Compound & Symmetry & System & Theory & Result \\
\hline
Au3Ag & Pmm2 & neutral Ag vacancy, 32-atom cell, Ag-rich & PBEsol & formation energy E$_{f}$ 0.80 eV \\
InSbCl6 & P312 & neutral Cl interstitial, 24-atom cell & r²SCAN+D3(BJ) & greatest distance moved by any host atom 1.367 Å \\
Fe$_{2}$Co & I4/mmm & (110) slab, 9.9 Å film & r²SCAN+rVV10 & workfunction 4.96 eV \\
VRu$_{4}$Ge$_{3}$ & I4/mmm & (100) slab, 10.6 Å film & r2SCAN & net magnetization 0.00 μ_B/atom \\